V₃Ru (Fm-3m, #225) was studied in r²SCAN, where its bare intraband plasma frequency ħω_p equals 5.90 eV, its lowest bulk plasmon energy equals 10.65 eV, its plasmonic FOM (−Re ε/Im ε) at 633 nm equals 0.11, its αs (opaque sample) equals 33 %, its fraction of daylight transmitted by a 10-nm-thick film equals 13 % and its average interband dielectric loss factor ε″ over the 800–2500 nm band equals 60.

NiIrGaAl (P4mm, #99) was studied in r²SCAN, where its Ga 4p PDOS per atom integrated over occupied states equals 2.3, its band center ε_4p − EF of occupied Ga states equals -5.11 eV, its Al 3p PDOS per atom integrated over occupied states equals 2.2 and its band center ε_3p − EF of occupied Al states equals -5.09 eV.

Within r²SCAN, SrMg4Ge3 (P4/mmm) (remark: metallic, and in good metals electrons carry most of the heat) is found to have a Pugh's ratio B/G of 1.24, a compressional wave velocity of 5.48 km/s, a transverse speed of sound of 3.41 km/s, an average sound velocity of 3.76 km/s, a θ_Debye of 396 K and a κph,min of 0.86 W/(m K).

Within r²SCAN, Cu₃Zn₁₃ (Amm2, #38) is found to have a bare intraband plasma frequency ħω_p of 8.29 eV, an unscreened plasma energy (minimum over polarisation directions) of 8.18 eV, a lowest bulk plasmon energy of 12.35 eV, an αs (opaque sample) of 26 %, a fraction of daylight transmitted by a 10-nm-thick film of 10 % and a bandwidth of hyperbolic dispersion of 0.00 eV.

Within r²SCAN, YAu₆Ga (C2/m, #12) is found to have an elastic modulus c11 of 182 GPa, an elastic modulus c12 of 113 GPa, an elastic modulus c13 of 92.9 GPa, an elastic modulus c22 of 135 GPa, an elastic modulus c23 of 108 GPa and an elastic modulus c33 of 129 GPa.

CsNpTeSe (R3m, #160) was studied in r²SCAN+rVV10, where its mean Bader basin volume V_Bader of Cs equals 39.5 Å^3, its mean Bader basin volume V_Bader of Np equals 23.4 Å^3, its mean Bader basin volume V_Bader of Te equals 46.5 Å^3 and its mean Bader basin volume V_Bader of Se equals 40.0 Å^3.

C12H20 (P-1) was studied in r²SCAN+rVV10, where its conduction-band density-of-states effective mass equals 0.96 m₀, its effective conduction band density of states (300 K) equals 2.4e+19 cm^-3, its energy separation to the next conduction band equals 1.58 eV, its hole effective mass equals 4.9 m₀, its hole DOS mass mdh equals 7.4 m₀ and its 300 K effective density of valence-band states NV equals 5.1e+20 cm^-3.

Within r²SCAN, Y₂TiPt₄Ge₃ (P-4m2, #115) is found to have a main component Vzz of the EFG tensor at Y of -3.86 ×10²¹ V/m², an asymmetry parameter of the electric field gradient at Y of 0.37, a main component Vzz of the EFG tensor at Ti of -1.14 ×10²¹ V/m², an asymmetry parameter of the electric field gradient at Ti of 0.00, an absolute value of eQV_zz/h at the titanium nucleus of 6.83 MHz and a max. NQR freq. (Ti) of 1.46 MHz.

ordered W₀.₅Mo₀.₅Te₁.₅Se₀.₅ (P3m1, #156) was studied in r²SCAN+rVV10, where its N(EF) with SOC equals 0.018 per eV per atom.

Sr₃BiI₃ (Pm-3m, #221) was studied in r²SCAN+rVV10, where its conduction-band density-of-states effective mass equals 1.0 m₀, its effective conduction band density of states (300 K) equals 2.6e+19 cm^-3, its energy separation to the next conduction band equals 0.00 eV, its hole effective mass equals 0.45 m₀, its hole DOS mass mdh equals 0.86 m₀ and its 300 K effective density of valence-band states NV equals 2e+19 cm^-3.

CdIrF₆ (R-3, #148) was studied in r²SCAN shifted to the HSE06 gap, where its n(0) equals 1.67, its optical dielectric constant equals 2.79, its n at 589 nm equals 1.83, its optical birefringence (λ → ∞) equals 0.037, its optical birefringence at 589 nm equals 0.256 and its direct absorption onset at α = 1 μm⁻¹ equals 2.11 eV.

BaRh(BO₃)₂ (R-3, #148) was studied in r²SCAN, where its effective mass of electrons equals 2.80 m₀.

Sr₂AgAu (P2₁/m, #11) was studied in r²SCAN, where its elastic modulus c11 equals 55.4 GPa, its elastic modulus c12 equals 27.7 GPa, its elastic modulus c13 equals 23.2 GPa, its elastic modulus c22 equals 60.3 GPa, its elastic modulus c23 equals 29.7 GPa and its elastic modulus c33 equals 51.9 GPa.

Sr2Zn3InGa4 (P-4m2) was studied in r²SCAN, where its K0 equals 58 GPa.

lanthanum diphosphide (P2₁/c, #14) was studied in r²SCAN, where its La 5d PDOS per atom integrated over occupied states equals 2.0, its DOS-weighted average of E − E_VBM over occupied La 5d states equals -3.04 eV, its La 4f PDOS per atom integrated over occupied states equals 0.2, its DOS-weighted average of E − E_VBM over occupied La 4f states equals -1.84 eV, its P 3p PDOS per atom integrated over occupied states equals 3.6 and its DOS-weighted average of E − E_VBM over occupied P 3p states equals -3.00 eV.

Ho2Cu2O2SeS (P4mm) was studied in r²SCAN shifted to the HSE06 gap, where its refractive index at 589 nm (E ⊥ c) equals 2.74 and its index of refraction along c at a wavelength of 589 nm equals 2.60.